At the WC level, a (110) thin film of AgAu2Nb (about 8 Å thick) shows a work function of 4.6 eV.

According to GAM, an InPdSr(10-10) slab in #189 (19.6 Å film) has a work function of 2.6 eV.

At the r²SCAN+rVV10 level, a 2D sheet of MnTi2Te6 in #12 (2 layers) shows a work function of 5.0 eV.

At the TASK level, an AgRuScY(110) slab in #99 (11.7 Å film) shows a work function of 3.2 eV.

At the r2SCAN meta-GGA level, a Pt2IrMo3(100) slab in #10 (14.6 Å film) shows a work function of 5.1 eV.

According to DFT (PBEsol), a CuRh3Ti2(10-10) slab in #164 (3.7 Å film) has a work function of 4.4 eV.

At the DFT (PBEsol) level, the (11-20) surface of Ca4Se3 in R-3m (10.3 Å film) shows a work function of 2.6 eV.

At the r²SCAN+rVV10 level, the point defect Al(Mo) in a sheet of MoNbS4 (under +4% of biaxial strain in its plane, 16.7% Al) shows a work function of 6.2 eV.

At the r2SCAN meta-GGA level, a Bi2In2CuAg(110) slab in #22 (4.8 Å film) (remark: doubtful) shows a work function of 4.1 eV.

At the BEEF-vdW level, the (010) surface of Nb3AsP2 in Fdd2 (10.7 Å film) shows a work function of 4.2 eV.

At the r²SCAN+SOC level, a W2Ti(110) slab in #139 (11.1 Å film) shows a work function of 4.8 eV.

At the EV93 level, an AgSr4(010) slab in #43 (11.3 Å film) shows a work function of 2.3 eV.